Computed values

charge-compensated Ga-doped tetragonal Hf$_{0.5}$Zr$_{0.5}$O$_{2}$ (P42/nmc) with Ga on 6.25% of cation sites and vacancies on 1.56% of O sites (stress-free, one quasi-random Hf15Zr15Ga2O63 cell) was studied in r2SCAN+rVV10, where its effective coordination number of Ga equals 4.0, its mean interatomic distance from Ga to its bonded neighbors equals 1.891 Å, its effective coordination number of Hf equals 6.4, its mean interatomic distance from Hf to its bonded neighbors equals 2.126 Å, its effective coordination number of Zr equals 6.6 and its mean interatomic distance from Zr to its bonded neighbors equals 2.149 Å. the gas-phase dissociative ionization e⁻ + RhOI2 → RhI2⁺ (rearranged) + O + 2 e⁻ was studied in B2GP-PLYP-D3(BJ)//ωB97X-D3(BJ) (remark: not checked against measurements), where its thermodynamic threshold energy at 0 K equals 12.95 eV. Within rev-vdW-DF2, a coherently strained Ta film on bare TiN(100) (remark: the same calculation in r2SCAN+rVV10 missed its lab check on wetting) is found to have an energy change per atom on transferring metal from its unstrained bulk to monolayer 1 (negative when it wets) of 0.88 eV, a ΔE$_{f}$ (ML 2) per atom vs. unstrained bulk metal of 0.09 eV, a ΔE$_{f}$ (ML 3) per atom vs. unstrained bulk metal of 0.18 eV, a Δγ for the first monolayer, bulk-metal reference of 1.59 J m⁻² and an E$_{b}$(1 ML) = (E$_{slab}$ + N E$_{atom}$ − E$_{ML}$/slab)/N of 7.37 eV. CH$_{3}$CH$_{2}$CH$_{2}$CH/NbSi$_{2}$(10$\bar{1}$2) (Si-terminated) was studied in rev-vdW-DF2, where its Bader charge on the adsorbate (net) equals -1.28 e, its ΔΦ$_{ads}$ at an area of 1.53 nm² per adsorbate equals -0.34 eV and its highest-frequency harmonic mode of the adsorbate equals 3010 cm-1. The Zn interstitial in bixbyite In$_{2}$O$_{3}$ (#206) was studied in DD-RSH-CAM (remark: a further charge may be stable; a lower state may be missing; this method missed its lab check), where its highest stable charge state equals 2 e and its lowest stable charge state q equals 0.00 e. a single Ru adatom on a pseudomorphic two-layer Ag film on Ru(0001) was studied in RPBE (remark: the same calculation in r2SCAN+rVV10 missed its lab check on metal adatoms; the adatom is metastable, as it's lower once it enters or rearranges the surface; the added element's arrangement is assumed), where its adsorption energy relative to the free atom (negative = bound) equals -2.762 eV. Within DD-r2SCAN, As incorporated on the O sublattice in beta-Ga$_{2}$O$_{3}$ (on the O site with 4 Ga neighbours at a mean 2.01 Å, net spin 1 μB at charge +4 and 0 μB at charge +3) (remark: it has rearranged away from the named sites; one charge is never the lowest (negative U); an unsure charge correction; such values missed their lab check) is found to have a vertical emission energy for radiative capture of an electron by the defect in charge state +4 of 1.46 eV and a vertical absorption energy for exciting an electron from the defect at charge +3 to the conduction band of 4.73 eV. Within ωB97M(2)//PBE0-D3(BJ), the gas-phase reaction Te(NiPr2)2 → TeH(NiPr2) + iPrN=CMe2 (remark: not checked against measurements) is found to have a one-step activation enthalpy at 298 K of 187.9 kJ/mol.